Computed values

Within r2SCAN meta-GGA, HfW3N6 in P6_3/mcm (face: (0 0 1), rich: N) is found to have a (001) surface energy γ for the lowest-energy termination at the nitrogen-rich limit of 2.05 J m⁻².

The (010) surface of Pd2PtB in Pnma (slab: large) was studied in RPBE, where its E_ads(H) from RPBE equals -0.13 eV, its E_ads(S) from RPBE equals -0.71 eV and its RPBE adsorption energy of H relative to that of S equals 0.58 eV.

Within HSE06 hybrid DFT, MgB3O3(OH)5·5H2O in P-1 is found to have a computed minimum vertical gap between the valence and conduction bands of 7.24 eV.

Within r2SCAN meta-GGA, ScTi2VO6 in R-3 (remark: the magnetic order is undecided) is found to have a magnetization M of 0.0 μ_B/atom.